Simulation summary

[SevenNet-0 (machine-learned potential)] U4Co3PtSn2 [Amm2] (remark: doubtful: the cell and its end members may not have kept one structure): ΔE_mix vs. P4/mbm U2Co2Sn and P4/mbm U2Pt2Sn = 27.88 meV per atom